Simulation summary

gaseous Al(SiH3)Cl, name: chloro(silyl)aluminium by CCSD(T)//ωB97X-D3(BJ) (remark: not checked against measurements) -> vertical IP 7.62 eV, AIE 6.79 eV, vertical first electron affinity 1.46 eV, electron affinity E(optimized neutral) − E(optimized anion) 1.92 eV, first VDE of the corresponding monoanion 2.29 eV
gaseous GaMe2(CH2Ph), name: (benzyl)dimethylgallium by ωB97M-V//ωB97X-D3(BJ) -> vertical IP 8.02 eV
gaseous LuI3, name: lutetium triiodide by ωB97M-V//ωB97X-D3(BJ) (remark: not checked against measurements) -> vertical IP 9.65 eV, AIE 9.19 eV, electron affinity E(optimized neutral) − E(optimized anion) 1.69 eV
gaseous B(OMe), name: methoxoboron by ωB97M-V//ωB97X-D3(BJ) (remark: not checked against measurements) -> vertical IP 9.39 eV, AIE 9.06 eV
gaseous MoCl2I, name: dichloroiodomolybdenum by CCSD(T)//ωB97X-D3(BJ) (remark: not checked against measurements) -> vertical IP 8.72 eV, AIE 8.64 eV, electron affinity E(optimized neutral) − E(optimized anion) 2.66 eV
gaseous Ni(CO)3(PMe3), name: tricarbonyl(trimethylphosphine)nickel by B2GP-PLYP-D3(BJ)//ωB97X-D3(BJ) (remark: not checked against measurements; the double hybrid and the other functionals disagree) -> vertical IP 9.55 eV, AIE 9.21 eV
gaseous LaO, name: lanthanum monoxide by PBE0-D3(BJ)//ωB97X-D3(BJ) (remark: not checked against measurements) -> vertical IP 5.43 eV, AIE 5.28 eV, vertical first electron affinity 0.95 eV
gaseous InCl(NMe2), name: chloro(dimethylamido)indium by r²SCAN-D4//ωB97X-D3(BJ) (remark: not checked against measurements) -> vertical IP 8.16 eV, adiabatic ionisation energy (cation relaxes to weakly associated fragments) 5.59 eV, vertical first electron affinity 1.63 eV, electron affinity E(optimized neutral) − E(optimized anion) 2.41 eV, first VDE of the corresponding monoanion 2.80 eV
gaseous CoCl2(C2H4), name: dichloro(ethylene)cobalt by B2GP-PLYP-D3(BJ)//ωB97X-D3(BJ) (remark: not checked against measurements) -> vertical IP 9.71 eV, vertical first electron affinity 2.34 eV
gaseous OsOF4, name: tetrafluorooxoosmium by B2GP-PLYP-D3(BJ)//ωB97X-D3(BJ) (remark: not checked against measurements) -> vertical IP 11.12 eV, AIE 10.87 eV, vertical first electron affinity 2.32 eV, electron affinity E(optimized neutral) − E(optimized anion) 3.26 eV, first VDE of the corresponding monoanion 3.66 eV
gaseous SiEt(NMe2)3, name: tris(dimethylamino)(ethyl)silane by r²SCAN-D4//ωB97X-D3(BJ) (remark: not checked against measurements) -> vertical IP 6.94 eV, AIE 6.72 eV
gaseous ZnCl(NMe2), name: chloro(dimethylamido)zinc by PBE0-D3(BJ)//ωB97X-D3(BJ) (remark: not checked against measurements) -> vertical IP 7.95 eV, AIE 7.77 eV, electron affinity E(optimized neutral) − E(optimized anion) 0.63 eV, first VDE of the corresponding monoanion 1.85 eV